First-principles data

Formula & Symmetry & Case & Theory & Remark & Result \\
\hline
the reaction AlH3(N(CH3)3)* → AlH2(N(CH3)3)* + H* on Al-terminated NiAl(100) & - & - & harmonic transition-state theory on rev-vdW-DF2 & this method missed its lab check on barriers & log10(k$_{1}$/s⁻¹), forward step, T = 200 °C 8.4; log10(k$_{1}$/s⁻¹), forward step, T = 300 °C 9.3; log10(k$_{1}$/s⁻¹), forward step, T = 400 °C 9.9; log10(k$_{rev}$/s⁻¹) at 300 °C, per site at unit coverages 9.1; log10 of the fraction of gas-phase collisions with the surface that lead to reaction at 300 °C 0.0 \\
zinc-blende InP & No. 216 & nearest-neighbor $\mathrm{Si_{In}}$–$\mathrm{V_{In}}$ pair, charge -1, C1 symmetry, local vibrational mode: the 5th highest of 7, mostly of atoms other than the defect's Si, in a phonon gap & r²SCAN & its lab check passed, but had no case like this; a nearby empty level may soften the modes too much & ²⁸Si→³⁰Si isotope shift of the harmonic frequency for the defect's Si atom -0.6 cm⁻¹ \\
gas-phase reaction MoF$_{6}$ + CH$_{3}$SH → Mo(CH$_{3}$S)F$_{5}$ + HF & - & - & ωB97X-D3(BJ) & - & entropy of activation at 298 K with respect to the free reactants (singlet channel, 1 bar standard state) -165.6 J/(mol K); zero-point vibrational energy contribution to the enthalpy of activation from separated reactants along the singlet path 0.7 kJ/mol \\
LaCl3(10-10) & - & reaction La(OiPr)3* → La vacancy + La(OiPr)3(g) at a top La atom (originally bonded to 8 Cl), 1.96 nm² cell & rev-vdW-DF2//r2SCAN+rVV10 & not checked against measurements & energy to desorb the etch product 4.61 eV \\